r2SCAN+rVV10 predicts that Sb₂B₉N₉ in P321 has a mass density of 3.14 g cm⁻³, a ΔE vs. competing phases of 22 meV/atom and a cohesive energy of 6.52 eV/atom. PBEsol predicts that NiFeAs in P4/nmm (remark: the magnetic order is undecided) has a net magnetic moment μ of 0.00 μB per atom. r2SCAN+rVV10 predicts that HgGeSb₂ in I4̄2d has a compression modulus of 50 GPa. r2SCAN gives BeBaO₂ in Cmce a V/N of 13.0 Å3/atom. vdW-DF-cx gives CdC₂Br₂ in P3̄m1 a mass density of 4.42 g cm⁻³, a ΔE vs. competing phases of 34 meV/atom and a density of states at the Fermi level of 0.01 per eV per atom. r2SCAN predicts that monoclinic AlGaO₃ has a mass density of 4.89 g cm⁻³, a ΔE vs. competing phases of 2 meV/atom and a cohesive energy of 5.69 eV/atom. r2SCAN predicts that Sc6Ir2B in Fm-3m has a V/N of 18.8 Å3/atom. r2SCAN+DMFT at 600 K with U = 7.6 eV and a fixed double counting, paramagnetic gives Ru₃Fe₃La₂CaSi₆ in I4̄m2 (u: 7.6, double counting: fixed, bands: r2scan, kelvin: 600) a paramagnetic DMFT band gap of 0.0 eV, a largest persistent on-site moment along one axis in the paramagnetic DMFT solution of 0.95 Bohr magnetons and a largest unscreened (instantaneous) local moment along one axis within DMFT of 1.93 Bohr magnetons. r2SCAN gives BiPt₃IrHfSc₃Sb₃ in R3m an E_f of -1.16 eV/atom. r2SCAN predicts that In₃AgCu₂ in Cmmm has a V/N of 19.8 Å3/atom. r2SCAN+rVV10 gives AlMgSb in R3̄ a V/N of 26.9 Å3/atom. r2SCAN predicts that AgSbS2 in Pnma has an E_f of -0.24 eV/atom. When AgSbS2 (phase not stated) is measured, the formation enthalpy is -103 kJ/mol (298 K, EMF). r2SCAN gives WNbAlMgN₄ in Pbcm a V/N of 9.5 Å3/atom. G0W0 from r2SCAN gives FeCdBiSrO₆ in P2₁ (start: r²SCAN) a G0W0 quasiparticle band gap (r2SCAN starting point) of 1.05 eV, a smallest same-spin direct gap from G0W0 on top of r²SCAN of 1.05 eV, a spin splitting of the conduction band edge (r2SCAN+G0W0) of 0.00 eV and a valence band edge spin splitting (G0W0 on r2SCAN) of 0.00 eV. r2SCAN+rVV10 predicts that Pd₂NbYSe₅ in P1̄ has an E_f of -0.99 eV/atom. r2SCAN gives HfGaScO₅ in P2₁/m a mass density of 6.36 g cm⁻³, a ΔE vs. competing phases of 30 meV/atom and a cohesive energy of 6.68 eV/atom. optB86b-vdW predicts that In₂SeS in P3m1 has an E_f of -0.40 eV/atom. r2SCAN predicts that the Pd₅CoSi₂(101) surface in P2₁/m has a surface energy of 1.54 J/m^2. r2SCAN+rVV10 gives Al₂C₃N₆ in R3̄c a mass density of 2.51 g cm⁻³, a ΔE vs. competing phases of 58 meV/atom and a cohesive energy of 5.97 eV/atom. r2SCAN predicts that Lu₂BaSe₄ in Pnma has a mass density of 6.83 g cm⁻³, a ΔE vs. competing phases of -57 meV/atom and a cohesive energy of 5.21 eV/atom. Experiment gives Lu2BaSe4 (Pnma) a density of 6.97 g/cm³ (CaFe2O4 type, X-ray). r2SCAN predicts that the HgPt(0001) surface in P6/mmm has a workfunction of 4.68 eV. r2SCAN predicts that Ru₂CoY₂ in Cmce has a max. atomic moment of 1.82 Bohr magnetons, a magnetisation μ_0M of 0.00 T, an absolute DOS spin polarization at E_F of 0.00 % and a magnetic energy difference ΔE = E_other − E_FM (lowest-energy other order) of -15 meV per magnetic atom. r2SCAN gives Ga₅Fe₃O₁₂ in R3 a V/N of 9.8 Å3/atom. r2SCAN+U predicts that Ti₃Fe₈O₁₈ in Cm has a max. atomic moment of 3.92 Bohr magnetons, a magnetisation μ_0M of 0.00 T and a magnetic energy difference ΔE = E_other − E_FM (lowest-energy other order) of -195 meV per magnetic atom. r2SCAN gives the (103) surface of Nb4V12BeSiB8 in P4/mcc a surface energy of 3.13 J/m^2. r2SCAN+rVV10 gives GaGePo in R3̄m a mass density of 6.68 g cm⁻³, a ΔE vs. competing phases of 14 meV/atom, a cohesive energy of 3.33 eV/atom and a density of states at the Fermi level of 0.00 per eV per atom. r2SCAN predicts that Ga₃O₄ in P2₁/c has a net magnetic moment μ of 0.00 μB per atom. r2SCAN predicts that InCo₂Th₂ in P4/mbm has a V/N of 20.8 Å3/atom. r2SCAN gives Cs2ZnPb in Cmcm a net magnetic moment μ of 0.00 μB per atom. r2SCANh predicts that Cu₆B₁₂O₂₅ in C2 has a calculated band gap of 1.98 eV. r2SCAN predicts that Os₃Ru₆Ti₇Sb₄ in R3m has a ΔE vs. competing phases of 15 meV/atom. r2SCAN gives the Al₄InN₅(120) surface in I4̄ a surface energy of 2.26 J/m^2.